Cr2OCl2 [C2/m, no. 12] by r2SCAN+rVV10 -> formation energy per atom -1.51 eV atom⁻¹
TlSO3Cl [P21/m] by rev-vdW-DF2 -> volume 19.1 Å3/atom
LaScB2O6 [R-3c, no. 167] by DFT (PBE) -> calculated smallest direct band-gap energy Eg,dir 4.56 eV
SnAu2La [P6_3/mmc, no. 194] by r2SCAN meta-GGA -> bulk modulus B 85 GPa